Simulation summary

When atomic N adsorbed on fluorinated bixbyite In2O3(111), with 10.1 F per nm² (adsorbate surface density 0.56 × 10¹⁸ m⁻²) is calculated with rev-vdW-DF2//r²SCAN+rVV10 (remark: not checked against measurements; the gap nearly closes, so it's sensitive to the cell and method; one of several forms of this termination; a bond of the surface opens), the adsorption energy E_ads (negative = exothermic) is -2.03 eV and the adsorption energy referenced to half a gas-phase N2 molecule is 3.13 eV.

When CO2 adsorbed on Rh(211) precovered with 9.4 CO per nm² (1.07 nm² cell) is calculated with rev-vdW-DF2 (remark: this method missed its lab check on clean surfaces), the E_ads (negative if bound) is -0.19 eV.

We ran optB88-vdW//rev-vdW-DF2 on CH3N(CH3)CH2C(CH3)O adsorbed on Al-terminated NiAl(100) (remark: the same calculation in rev-vdW-DF2 missed its lab check) and found that its E_ads (negative if bound) is -3.51 eV and its formation energy (gas-phase reference states: CH4, H2O, NH3, H2) is 1.83 eV.

We ran ωB97M-V//r²SCAN+rVV10 on Si2H6 adsorbed at a hydroxylated wurtzite ZnO(0001) surface bearing 5.6 OH in bridging sites per nm² (adsorbed without dissociation, 0.92/nm²) (remark: not checked against measurements; the slab has an unscreened polarization field; at best metastable, as a reacted form is lower in r2SCAN+rVV10; a bond of the surface opens) and found that its adsorption energy E_ads (negative = exothermic) is -0.72 eV.